At the PBEsol level, CaMgMn3O8 (Cm) shows a total magnetic moment per atom of 0.69 μB per atom. According to PBEsol, the (110) surface of CoCuAl (F-43m) (5.8 Å film) (remark: doubtful) has a total magnetic moment per atom of 0.24 μB per atom. According to LDA, the (110) tetragonal Co2Fe3Pt surface (No. 123) (5.9 Å slab) has a total magnetic moment per atom of 2.09 μB per atom. According to PBE, a slab model of the (11-20) surface of AuPd (~7 Å slab cut parallel to {110} of the cubic parent structure, with Ni occupying the outermost Pd sites) has a total magnetic moment per atom of 0.22 μB per atom. At the PBEsol level, the (101) tetragonal dicobalt boride surface (No. 140) (4.8 Å slab) shows a total magnetic moment per atom of 0.72 μB per atom. At the LDA level, an ultrathin sheet of monoclinic PtSSe3V (No. 6) (2-layer stack) shows a total magnetic moment per atom of 0.14 μB per atom. At the LDA level, the (100) orthorhombic GaMn2Si surface (No. 31) (3.8 Å slab) shows a total magnetic moment per atom of 1.31 μB per atom. According to PBEsol, tetragonal NbO4V (No. 119) has a total magnetic moment per atom of 0.31 μB per atom. According to WC, the (001) rutile-type chromium dioxide surface (7.3 Å slab) has a total magnetic moment per atom of 0.67 μB per atom. According to PBE, a slab model of the (101) surface of FeNi (≈10 Å thick, Fe → Mn substitution at the outermost Fe sites) has a total magnetic moment per atom of 1.82 μB per atom. At the RPBE level, the (100) surface of FeCoPt (Imm2) (6.6 Å film) shows a total magnetic moment per atom of 1.69 μB per atom. According to optB86b-vdW, hexagonal AgCo (No. 187) has a total magnetic moment per atom of 0.82 μB per atom. According to revPBE, the (001) tetragonal Fe4Ni surface (No. 139) (21.3 Å slab) has a total magnetic moment per atom of 2.31 μB per atom. At the r2SCAN level, the (110) cubic CoMn surface (No. 221) (6.0 Å slab) shows a total magnetic moment per atom of 2.50 μB per atom. At the optB88-vdW level, an ultrathin sheet of rhombohedral AgI6LiRe (No. 146) (1-layer slab) shows a total magnetic moment per atom of 0.33 μB per atom. According to LDA, the (100) monoclinic Ni5Pd2 surface (No. 12) (12.0 Å slab) has a total magnetic moment per atom of 0.60 μB per atom. At the PBEsol level, the (101) tetragonal As2BaCr2 surface (No. 139) (11.4 Å slab) (remark: not the ground state) shows a total magnetic moment per atom of 0.89 μB per atom. At the optB86b-vdW level, a slab model of the (010) surface of CoFe (≈8-Å-thick layer, film plane {110} in the underlying cubic frame) shows a total magnetic moment per atom of 2.19 μB per atom. According to PBE, the (111) L12 Ni3Pt surface (No. 221) (4.2 Å slab) has a total magnetic moment per atom of 0.65 μB per atom. At the PBEsol level, the (0001) hcp cobalt surface (No. 194) (17.8 Å slab) shows a total magnetic moment per atom of 1.60 μB per atom. According to PBEsol, the (11-20) trigonal Co2Fe surface (No. 164) (3.7 Å slab) has a total magnetic moment per atom of 2.12 μB per atom. At the PBEsol level, CoTi (Pm-3m) (remark: doubtful) shows a total magnetic moment per atom of 0.37 μB per atom. At the PBEsol level, the (010) orthorhombic Ni2Pd surface (No. 71) (8.8 Å slab) shows a total magnetic moment per atom of 0.60 μB per atom. According to PBE, the (100) surface of Fe2CoNi (I-4m2) (3.5 Å film) has a total magnetic moment per atom of 2.13 μB per atom.